| compound | system | functional | remark | initial-state O 1s core-level shift (CLS) from the mean O binding energy in the defect-free film [eV] | initial-state ΔBE(O 1s) vs. the same atom without the defect [eV] |
|---|---|---|---|---|---|
| amorphous InGaZnO4 of low density (5.24 g/cm³) | O atom (bonded to 1 Ga and 2 Zn; 3.54 Å from the defect) at interstitial H (charge +1; as a hydroxyl; nearest metals Ga at 2.4 Å, Ga at 2.5 Å, Zn at 2.9 Å, Zn at 3.1 Å and Ga at 3.2 Å) | r²SCAN | not checked against measurements; a learned potential made the glass; without the cell's charged background, about 0.2 eV higher per unit of positive charge; with the core hole its sign may differ | -0.61 | 0.33 |